Calculated properties

compound & space group & case & functional & remark & result \\
\hline
the aqueous cleavage of the Ge-Ge bond of GeH2(OH)-GeH3 (a cluster model of germanium) by OH⁻ & - & 3 further explicit waters, etchant at 1 mol/L, associative path & r2SCAN-D4/SMD//B3LYP-D4 & this method missed its lab check & Gibbs free energy of the product complex relative to the separated reactants at 25 °C 11.4 kJ/mol \\
amorphous mixed oxide of indium, gallium and zinc in the atomic proportions 3:1:1 & - & O atom (bonded to 2 In and 1 Ga; 2.88 Å from the defect) at an O vacancy holding two H (charge +2; as one H on metal and a hydroxyl; the missing O was bonded to 2 In and 2 Zn; nearest metals In at 2.0 Å, Zn at 2.2 Å, In at 2.4 Å, Zn at 2.7 Å and Zn at 3.1 Å) & HSE06 on r2SCAN geometries & such values missed their lab check; a learned potential made the glass & oxygen-17 quadrupolar coupling C_Q 4.55 MHz \\
amorphous mixed oxide of indium, gallium and zinc in the atomic proportions 2:1:3 & - & 12 O atoms (those within 4 Å of the defect) at an O vacancy (charge 0; the missing O was bonded to 1 In and 2 Zn; nearest metals In at 1.2 Å, Zn at 2.3 Å, Zn at 2.4 Å, In at 3.0 Å and Zn at 3.1 Å) & r2SCAN & not checked against measurements; a learned potential made the glass; includes a lasting rearrangement of the glass & average O 1s XPS binding-energy shift (initial-state approximation, referenced to the same atoms without the defect) 0.06 eV \\
amorphous InGaZnO4 & - & one He atom, at one cell's lowest site, centred 2.2 Å from the nearest atom of the undisturbed glass, closest contact He to O 2.32 Å & r2SCAN on r2SCAN+rVV10 geometries & not checked against measurements; a learned potential made the glass & incorporation energy relative to the isolated gas species (negative if bound) 0.40 eV \\
periclase (MgO) & - & Sc substitutional on Mg, most stable configuration of each charge state & HSE06 & the supercell may bias an open shell's anisotropy; not checked against measurements & thermodynamic transition level ε(+1/0) relative to the valence band maximum at a hydrostatic volumetric strain of -1.5% 6.295 eV; thermodynamic transition level ε(+1/0) relative to the valence band maximum at a hydrostatic volumetric strain of +1.5% 6.235 eV; thermodynamic transition level +1/0 above the valence band edge for -2% biaxial strain on (001), in the most stable defect orientation 6.246 eV; thermodynamic transition level +1/0 above the valence band edge for +2% biaxial strain on (001), in the most stable defect orientation 6.131 eV; Fermi level above E$_V$ at which the stable charge state changes between +1 and 0, for the lowest-energy defect orientation at -1% strain under uniaxial stress along [110] 6.238 eV; Fermi level above E$_V$ at which the stable charge state changes between +1 and 0, for the lowest-energy defect orientation at +1% strain under uniaxial stress along [110] 6.190 eV \\
α-In$_2$Se$_3$/α-In$_2$Se$_3$ bilayer (top layer fourfold side down, bottom layer fourfold side up, stacking AcBbA BcCaB) & - & sites labeled bottom to top, uppercase for anions and lowercase for cations & r2SCAN+rVV10 & not checked against measurements; a layer's own planes slip at some shifts, so it may keep its form only by symmetry & vertical distance between the nearest atomic planes of adjacent layers 3.130 angstrom; out-of-plane potential difference (top minus bottom, in vacuum) -0.7 mV; frequency of the shearing vibration between rigid layers 11.9 1/cm; interlayer breathing mode frequency in the rigid-layer approximation 21.1 1/cm; atom-averaged electrostatic potential of the upper layer minus that of the lower layer -1.3 mV; interlayer charge transfer (electrons moved from the lower to the upper layer) 0.34 ×10¹² cm⁻² \\
rutile TiO2 & P42/mnm & vacancy of O next to a vacancy of Ti, charge -1, spin 1/2, about C1 symmetry, nucleus: Ti with 6 O at 1.88 to 2.01 Å, 2.01 Å from the atom with the most spin & r2SCAN on HSE06 geometries & this charge is never the stable one; in a test radical the isotropic part was over 25% off the all-electron value & ⁴⁷Ti Fermi contact term a$_{iso}$ 5.49 MHz; dipolar hyperfine constant T for ⁴⁷Ti (A∥ = a$_{iso}$ + 2T) -0.23 MHz \\
otherwise hydrogen-covered silicon (001)-(2×1) surface with SB steps in the rebonded configuration & - & reaction Si2H6(g) → SiH3* + SiH3* (dissociative adsorption) at two neighbouring rebonded atoms at a step's foot (bare Si and bare Si), in-plane supercell area 4.73 nm² & transition-state theory on rev-vdW-DF2//r2SCAN+rVV10 & r2SCAN+rVV10 missed its lab check on barriers & log10 of the rate constant in s⁻¹ from the adsorbed state at 800 °C 11.3; log10 of the rate constant in s⁻¹ from the adsorbed state at 1000 °C 11.4 \\